Simulation summary

Sn2GeSi5 (Cmm2); PET-OMat-S (machine-learned potential); elastic-constant Debye temperature TD: 371.9 K
rhombohedral Zn₇SeTe₆ (R-3m); PBE; density: 6.622 g/cm^3; mean nearest-neighbour distance: 2.835 Å; a: 4.017 Å; c: 70.09 Å; ⟨dNN⟩ (Zn site, 6-fold coordination): 2.858 Å
orthorhombic Nb₄CN₃ (Amm2), ordered Amm2 structure; LDA; density: 8.332 g/cm^3; mean nearest-neighbour distance: 2.203 Å
SnPtS2Se2 (Pm); PBE+D3(BJ) (remark: without LO-TO splitting); highest phonon wavenumber at q = 0 (without LO–TO splitting): 307 cm^-1
hexagonal NbMoCo₆ (P-6m2), -2.25% uniaxial strain parallel to [0001]; PBE (remark: doubtful); density of states within about 0.2 eV of the Fermi energy: 0.875 states/eV per atom; largest local spin magnetic moment μ_spin: 0.355 Bohr magnetons
GaAl3N4 (P-43m), -2% biaxial strain in the (001) plane; PBE (remark: without LO-TO splitting); highest phonon wavenumber at q = 0 (without LO–TO splitting): 715 cm^-1
monoclinic MnCuB₈ (C2/m); PET-OMat-S (machine-learned potential); Hill shear modulus: 125.4 GPa; Hill-averaged Young's modulus: 315.4 GPa
hexagonal NbMo₃N₄ (P-6m2), biaxially strained by +0.5% in the (0001) plane; PET-OMat-S (machine-learned potential); strain energy per atom: 0.944 meV atom⁻¹; mean in-plane stress σ∥ (positive = tensile): 2.898 GPa
orthorhombic Pb₂TiHfO₆ (Pmm2), biaxially strained by -2% in the (001) plane; LDA; largest Ti–ligand distance in the first coordination shell: 1.985 Å; strain perpendicular to the (001) plane: 3.077 %
MgCd4S5 (I-4m2); PET-OMat-S (machine-learned potential) (remark: without LO-TO splitting); highest phonon wavenumber at q = 0 (without LO–TO splitting): 345 cm^-1
Zr2Cr2WRe (C2/m); r2SCAN; calculated bandgap energy: 0.00 eV
Ba5NiSn3O12 (P31m); PBE+U; formation enthalpy: -2.47 eV per atom